Computed values

Compound & Space group & Method & Basal-plane hole effective mass [m_e] & Hole effective mass along c [m_e] \\
\hline
CrIn2ZnF6 & No. 139 & r2SCAN+U & 6.0 & 1.6 \\
NiSrLi2H8 & No. 164 & r2SCAN meta-GGA & 0.50 & 0.99 \\